DFT results

| Formula | Theory | Remark | Result |
|---|---|---|---|
| Pb-ended PbTiO3(100) (tetragonal perovskite structure) covered by Os(0001) | r2SCAN+rVV10 | - | interface distance d_int 2.26 Å |
| monolayer GaS contacted by Ag(100) | r2SCAN+rVV10 | - | work of separation without relaxation 0.472 J/m^2; vertical distance between the monolayer and the surface 2.773 Å; work function Φ of the contact 4.309 eV; E_vac(with sheet) − E_vac(without sheet) -0.332 eV |
| cubic VTc(110)/rhombohedral RbSmS2(10-14) interface | r2SCAN+rVV10 with HSE06 band edges | this method failed a lab check: a barrier's change between two metals on one substrate; 4f levels left out | n-type barrier height 0.57 eV; p-type barrier height 2.52 eV |
| hexagonal La(0001)/cubic C(111) interface | r2SCAN+rVV10 with HSE06 band edges | this method failed a lab check: a barrier's change between two metals on one substrate | n-type barrier height 4.07 eV; p-type barrier height 1.23 eV |
| cubic TiC(100)/tetragonal AgInS2(101) interface | r2SCAN+rVV10 | - | shortest nearest-neighbor distance across the interface 2.18 Å; interfacial dipole -0.78 eV |
| PtSn2 on BP(110) | r2SCAN with HSE06 band edges | this method failed its lab check | n-type barrier height 1.43 eV; p-type barrier height 0.51 eV |
| H-terminated diamond(111) with a ScAs overlayer | r²SCAN | - | interfacial energy 0.91 J/m^2 |
| tetragonal MgGeAs2(101)/tetragonal CuInSe2(101) heterointerface, fit 2 | r2SCAN+rVV10 | this method missed its lab check | valence-band edge of MgGeAs2 above that of CuInSe2 0.13 eV; conduction-band edge of MgGeAs2 above that of CuInSe2 1.33 eV |
| cubic MgAg(110)/orthorhombic YScO3(001) interface | r2SCAN+rVV10 | - | shortest nearest-neighbor distance across the interface 1.97 Å; interfacial dipole 1.27 eV |
| Im-3m Nb(110) on 4H SiC(10-10) | r2SCAN+rVV10 | this method failed a lab check: work of separation | interface separation energy 3.92 J/m^2 |
| hexagonal Sc2O2S(0001)/orthorhombic BaPdS2(110) interface | r2SCAN+rVV10 | - | interface separation energy 0.43 J/m^2; shortest nearest-neighbor distance across the interface 2.73 Å; interfacial dipole 0.82 eV |
| Bi3Hf/amorphous HfO2 gate stack | r²SCAN | a learned potential made the glass; this method failed a lab check: effective work function on HfO₂ | EWF 3.804 eV |